| compound | symmetry | system | theory | remark | energy of formation [eV] |
|---|---|---|---|---|---|
| tetragonal Pd$_3$Al | I4/mcm | C$_{i}^{0}$, 32-atom cell, Al-rich | HSE06 hybrid DFT | doubtful: it includes the strain energy of another functional's geometry | 1.18 |
| Mg3Cd3Se4Te2 | P3m1 | neutral Cd-on-Te antisite (next to 4 Cd), 48-atom cell, from the pure elements | PET-OMat-S (machine-learned potential) | - | 2.52 |
| Zr5N2 | P-1 | neutral N vacancy, 28-atom cell, N-rich | r²SCAN+D3(BJ)-ATM | - | 4.32 |
| MgCu6O8 | Fm-3m | neutral O interstitial, 30-atom cell, from the pure elements | DFT (PBEsol) | - | 0.89 |